First-principles data

formula  system  functional  remark  reaction threshold energy from thermochemistry at 0 K [eV]
dissociative ionization of gaseous GeCl₃(NCO) to GeCl₃⁺ + NCO + 2e⁻ by electron impact  -  CCSD(T)//ωB97X-D3(BJ)  not checked against measurements  12.46
gas-phase dissociative ionization e⁻ + WCl5(NEt2) → WCl4(NEt2)⁺ + Cl + 2 e⁻  -  r2SCAN-D4//ωB97X-D3(BJ)  not checked against measurements  9.82
gas-phase ion-pair formation e⁻ + B(NH2)(NHtBu)2 → B(NH2)(NHtBu)⁺ + NHtBu⁻ + e⁻  -  ωB97M-V//ωB97X-D3(BJ)  not checked against measurements  9.42
gas-phase dissociative electron attachment e⁻ + Co(iPr-amd)2 → Co(iPr-amd) + iPr-amd⁻  iPr-amd: N,N'-diisopropylacetamidinato  r2SCAN-D4//ωB97X-D3(BJ)  not checked against measurements  2.32
gas-phase ion-pair formation e⁻ + WO2(OtBu)2 → WO2(OtBu)⁻ + OtBu⁺ (rearranged) + e⁻  -  ωB97M-V//ωB97X-D3(BJ)  not checked against measurements  8.53
gas-phase ion-pair formation e⁻ + NbCl4(NEtMe) → NbCl4⁻ + NEtMe⁺ (rearranged) + e⁻  -  r2SCAN-D4//ωB97X-D3(BJ)  not checked against measurements  5.41
gas-phase dissociative electron attachment e⁻ + MnCp(CO)(OH2) → Mn(CO)(OH2)⁻ (as loosely held pieces) + Cp  -  B2GP-PLYP-D3(BJ)//ωB97X-D3(BJ)  not checked against measurements; a ground state's spin is unsure; spin-contaminated  2.62
gas-phase dissociative electron attachment e⁻ + AsMe2(NEtMe) → AsMe2 + NEtMe⁻  -  B2GP-PLYP-D3(BJ)//ωB97X-D3(BJ)  not checked against measurements  1.83
gas-phase dissociative ionization e⁻ + CoCp(C2Me2) → Co(C2Me2)⁺ + Cp + 2 e⁻  C2Me2: 2-butyne  PBE0-D3(BJ)//ωB97X-D3(BJ)  not checked against measurements; a ground state's spin is unsure  9.78
gas-phase dissociative electron attachment e⁻ + SeH(hmds) → SeH + hmds⁻  hmds: bis(trimethylsilyl)amido  PBE0-D3(BJ)//ωB97X-D3(BJ)  not checked against measurements  0.07
the gas-phase dissociative ionization e⁻ + P(NHMe)3 → P(NHMe)2⁺ + NHMe + 2 e⁻  -  PBE0-D3(BJ)//ωB97X-D3(BJ)  not checked against measurements  8.73
the gas-phase dissociative electron attachment e⁻ + Ru(CO)(tBu-dad) → Ru(CO) + tBu-dad⁻  tBu-dad: 1,4-di-tert-butyl-1,4-diazabutadiene  B2GP-PLYP-D3(BJ)//ωB97X-D3(BJ)  not checked against measurements; a ground state's spin is unsure  3.10
gas-phase dissociative electron attachment e⁻ + LaCl2(OEt) → LaCl2⁻ + OEt  -  CCSD(T)//ωB97X-D3(BJ)  not checked against measurements; a structure keeps a stray imaginary mode  3.63
gas-phase dissociative ionization e⁻ + NbPhF4 → NbF4⁺ + Ph + 2 e⁻  -  B2GP-PLYP-D3(BJ)//ωB97X-D3(BJ)  not checked against measurements  11.14
gas-phase dissociative ionization e⁻ + Nb(iPr)Cl4 → Nb(iPr)Cl3 + Cl⁺ + 2 e⁻  -  ωB97M-V//ωB97X-D3(BJ)  not checked against measurements  16.01
gas-phase ion-pair formation e⁻ + ZrCl3(OEt) → ZrCl3⁻ + OEt⁺ (rearranged) + e⁻  -  CCSD(T)//ωB97X-D3(BJ)  not checked against measurements; a ground state's spin is unsure  10.01
gas-phase dissociative ionization e⁻ + Cr(CO)4(NMe3) → Cr(CO)4 + NMe3⁺ + 2 e⁻  -  ωB97M-V//ωB97X-D3(BJ)  not checked against measurements  9.14
gas-phase ion-pair formation e⁻ + RhCp(NCMe) → Rh(NCMe)⁺ (rearranged) + Cp⁻ + e⁻  NCMe: acetonitrile  ωB97M-V//ωB97X-D3(BJ)  not checked against measurements; far from the other functionals  7.62
gas-phase dissociative ionization e⁻ + Te(NH2)(NHtBu) → Te(NH2)⁺ + NHtBu + 2 e⁻  -  CCSD(T)//ωB97X-D3(BJ)  not checked against measurements; a ground state's spin is unsure  10.34
gas-phase dissociative electron attachment e⁻ + PH(NEtMe)2 → P(NEtMe)2 + H⁻  -  CCSD(T)//ωB97X-D3(BJ)  not checked against measurements  2.54
the gas-phase dissociative electron attachment e⁻ + Mo(CO)5(SMe2) → Mo(CO)5⁻ + Me2S  -  B2GP-PLYP-D3(BJ)//ωB97X-D3(BJ)  not checked against measurements  -0.37
dissociative electron attachment to gas-phase Mn(SiH₃)(CO)₄ producing Mn(CO)₄⁻ and SiH₃  -  B2GP-PLYP-D3(BJ)//ωB97X-D3(BJ)  not checked against measurements  -0.52
gas-phase dissociative ionization e⁻ + GaMe2(SiMe3) → GaMe(SiMe3) + CH3⁺ + 2 e⁻  -  CCSD(T)//ωB97X-D3(BJ)  not checked against measurements  12.95
gas-phase dissociative ionization e⁻ + ZrCl3(NMe2) → ZrCl3 + NMe2⁺ (rearranged) + 2 e⁻  -  ωB97M-V//ωB97X-D3(BJ)  not checked against measurements  9.58